crystal  system  theory  remark  initial-state ΔBE(O 1s) vs. the O mean in the defect-free film [eV]  change in the atom's initial-state O 1s binding energy on introducing the defect [eV]
amorphous InGaZnO4 quenched at 270 K/ps  O atom (bonded to 1 In, 1 Ga and 1 Zn; 3.56 Å from the defect) at an O vacancy (charge +2; the missing O was bonded to 1 In, 1 Ga and 1 Zn; nearest metals Zn at 2.0 Å, In at 2.3 Å, Ga at 2.5 Å, Zn at 3.1 Å and In at 3.3 Å)  DFT (r2SCAN)  not checked against measurements; a learned potential made the glass; without the cell's charged background, about 0.2 eV higher per unit of positive charge; with the core hole its sign may differ  -0.29  -0.03
amorphous In-Ga-Zn-O (In:Ga:Zn = 1:3:2)  O atom (bonded to 1 In and 2 Ga; 2.18 Å from the defect) at interstitial H (charge +1; as a hydroxyl; nearest metals Ga at 2.4 Å, Zn at 2.5 Å, Ga at 2.9 Å, In at 3.0 Å and In at 3.0 Å)  DFT (r2SCAN)  not checked against measurements; a learned potential made the glass; without the cell's charged background, about 0.2 eV higher per unit of positive charge; with the core hole its sign may differ  0.44  0.28
amorphous In-Ga-Zn-O (In:Ga:Zn = 1:1:4)  O atom (bonded to 2 In and 1 Ga; 3.14 Å from the defect) at an O vacancy (charge +2; the missing O was bonded to 1 In, 1 Ga and 1 Zn; nearest metals Ga at 1.9 Å, In at 2.1 Å, Zn at 2.3 Å, Zn at 3.2 Å and Zn at 3.3 Å)  DFT (r2SCAN)  not checked against measurements; a learned potential made the glass; includes a lasting rearrangement of the glass; without the cell's charged background, about 0.2 eV higher per unit of positive charge; with the core hole its sign may differ  0.25  0.26
In2O3 in the amorphous phase  O atom (bonded to 3 In; 1.71 Å from the defect) at interstitial H (charge +1; as a hydroxyl; nearest metals In at 2.4 Å, In at 2.4 Å, In at 2.8 Å, In at 2.9 Å and In at 3.3 Å)  DFT (r2SCAN)  not checked against measurements; a learned potential made the glass; without the cell's charged background, about 0.2 eV higher per unit of positive charge; with the core hole its sign may differ  -0.33  0.42